{"compound": "Ge2STe", "space_group": "P21/m", "system": "(100) surface, 5.8 Å film", "method": "TASK", "remark": "doubtful: the cell's symmetry or starting geometry may have kept it from a lower structure", "valence band maximum below the vacuum level [eV]": 4.23}
{"compound": "Sn2S3", "system": "neutral Sn-on-S antisite (3-fold site) in a sheet, calculated in a cell of 30 atoms", "method": "TPSS", "remark": "doubtful", "valence band maximum below the vacuum level [eV]": 5.23}
{"compound": "monoclinic Mg2Zn2Se3Te(010) slab", "space_group": "Cm", "system": "slab thickness = 6.3 Å", "method": "DFT-r2SCAN", "valence band maximum below the vacuum level [eV]": 5.95}
{"compound": "rhombohedral KNCO(11-20) slab", "space_group": "R3m", "system": "slab thickness = 8.3 Å", "method": "DFT-r2SCAN", "valence band maximum below the vacuum level [eV]": 5.84}